scalar-relativistic CCSD(T) predicts that an isolated neutral Mn–Ta atom pair (lowest-energy electronic solution found, vs. two non-interacting atoms) (remark: not checked against measurements; lacks spin-orbit coupling, which matters here) has a pair potential V(r) at r = 1 Å of 118.6 eV, a pair potential V(r) at r = 1.5 Å of 4.089 eV and a pair potential V(r) at r = 1.6 Å of 1.319 eV. scalar-relativistic CCSD(T) predicts that an isolated neutral N–Lu atom pair (lowest-energy electronic solution found, vs. two non-interacting atoms) (remark: not checked against measurements) has a pair potential V(r) at r = 1.6 Å of -2.111 eV. scalar-relativistic CCSD(T) gives an isolated neutral F–Ar atom pair (lowest-energy electronic solution found, vs. two non-interacting atoms) (remark: not checked against measurements) a pair potential V(r) at r = 0.35 Å of 1063.3 eV, a pair potential V(r) at r = 0.4 Å of 777.1 eV, a pair potential V(r) at r = 0.45 Å of 588.3 eV, a pair potential V(r) at r = 0.5 Å of 450.6 eV, a pair potential V(r) at r = 0.6 Å of 254.8 eV and a pair potential V(r) at r = 0.7 Å of 143.3 eV. scalar-relativistic LDA predicts that an isolated neutral Sc–Lu atom pair (lowest-energy electronic solution found, vs. two non-interacting atoms) (remark: not checked against measurements) has a pair potential V(r) at r = 2.2 Å of -1.108 eV and a pair potential V(r) at r = 2.4 Å of -1.818 eV. scalar-relativistic ωB97M-V predicts that an isolated pair of neutral V and Kr atoms (lowest electronic state found, relative to the separate atoms) (remark: not checked against measurements) has a pair potential V(r) at r = 1.2 Å of 56.55 eV, a pair potential V(r) at r = 1.3 Å of 38.29 eV, a pair potential V(r) at r = 1.4 Å of 26.17 eV, a pair potential V(r) at r = 1.5 Å of 17.96 eV, a pair potential V(r) at r = 1.6 Å of 12.23 eV and a pair potential V(r) at r = 1.8 Å of 5.565 eV. scalar-relativistic r2SCAN predicts that an isolated neutral Kr–Ag atom pair (lowest-energy electronic solution found, vs. two non-interacting atoms) (remark: not checked against measurements) has a pair potential V(r) at r = 2.2 Å of 1.339 eV, a pair potential V(r) at r = 2.4 Å of 0.595 eV, a pair potential V(r) at r = 2.6 Å of 0.255 eV, a pair potential V(r) at r = 2.8 Å of 0.098 eV and a pair potential V(r) at r = 3 Å of 0.025 eV. scalar-relativistic PBE0 predicts that an isolated pair of neutral Sn and Pt atoms (lowest electronic state found, relative to the separate atoms) (remark: not checked against measurements) has a pair potential V(r) at r = 0.9 Å of 492.3 eV and a pair potential V(r) at r = 1 Å of 311.8 eV. scalar-relativistic CCSD(T) predicts that an isolated neutral Ge–Bi atom pair (lowest-energy electronic solution found, vs. two non-interacting atoms) (remark: not checked against measurements) has a pair potential V(r) at r = 0.8 Å of 596.5 eV, a pair potential V(r) at r = 0.9 Å of 365.6 eV and a pair potential V(r) at r = 1 Å of 226.0 eV. scalar-relativistic Hartree-Fock gives an isolated pair of neutral Be and Cd atoms (lowest electronic state found, relative to the separate atoms) (remark: not checked against measurements) a pair potential V(r) at r = 0.9 Å of 61.04 eV, a pair potential V(r) at r = 1 Å of 39.77 eV, a pair potential V(r) at r = 1.1 Å of 26.91 eV, a pair potential V(r) at r = 1.2 Å of 18.80 eV, a pair potential V(r) at r = 1.3 Å of 13.45 eV and a pair potential V(r) at r = 1.4 Å of 9.785 eV. scalar-relativistic MP2 gives an isolated neutral Ti–Pd atom pair (lowest-energy electronic solution found, vs. two non-interacting atoms) (remark: not checked against measurements) a pair potential V(r) at r = 0.7 Å of 542.8 eV, a pair potential V(r) at r = 0.8 Å of 309.7 eV, a pair potential V(r) at r = 0.9 Å of 183.2 eV, a pair potential V(r) at r = 1 Å of 111.1 eV, a pair potential V(r) at r = 1.1 Å of 67.87 eV and a pair potential V(r) at r = 1.2 Å of 40.68 eV. scalar-relativistic ωB97M-V gives an isolated neutral Mo–Ir atom pair (lowest-energy electronic solution found, vs. two non-interacting atoms) (remark: not checked against measurements) a pair potential V(r) at r = 0.35 Å of 10790.2 eV, a pair potential V(r) at r = 0.4 Å of 7403.9 eV, a pair potential V(r) at r = 0.45 Å of 5159.2 eV, a pair potential V(r) at r = 0.5 Å of 3647.0 eV, a pair potential V(r) at r = 0.6 Å of 1963.1 eV and a pair potential V(r) at r = 0.7 Å of 1130.4 eV. scalar-relativistic PBE0 gives an isolated neutral Te–Ta atom pair (lowest-energy electronic solution found, vs. two non-interacting atoms) (remark: not checked against measurements; lacks spin-orbit coupling, which matters here) a pair potential V(r) at r = 1.8 Å of 7.479 eV, a pair potential V(r) at r = 2 Å of 0.097 eV and a pair potential V(r) at r = 2.2 Å of -2.971 eV. scalar-relativistic LDA gives an isolated neutral He–Sn atom pair (lowest-energy electronic solution found, vs. two non-interacting atoms) (remark: not checked against measurements) a pair potential V(r) at r = 0.1 Å of 6727.8 eV, a pair potential V(r) at r = 0.125 Å of 4643.9 eV, a pair potential V(r) at r = 0.15 Å of 3382.0 eV, a pair potential V(r) at r = 0.2 Å of 2011.8 eV, a pair potential V(r) at r = 0.25 Å of 1303.6 eV and a pair potential V(r) at r = 0.3 Å of 875.4 eV. scalar-relativistic PBE0 predicts that an isolated neutral He–O atom pair (lowest-energy electronic solution found, vs. two non-interacting atoms) (remark: not checked against measurements) has a pair potential V(r) at r = 2 Å of 0.121 eV, a pair potential V(r) at r = 2.2 Å of 0.046 eV and a pair potential V(r) at r = 2.4 Å of 0.014 eV. scalar-relativistic MP2 gives an isolated neutral Ga–Zr atom pair (lowest-energy electronic solution found, vs. two non-interacting atoms) (remark: not checked against measurements; less sure, as one determinant describes the pair poorly) a pair potential V(r) at r = 1.5 Å of 16.78 eV, a pair potential V(r) at r = 1.6 Å of 10.75 eV and a pair potential V(r) at r = 1.8 Å of 4.010 eV. scalar-relativistic LDA gives an isolated pair of neutral O and Cl atoms (lowest electronic state found, relative to the separate atoms) (remark: not checked against measurements) a pair potential V(r) at r = 1.4 Å of -3.999 eV.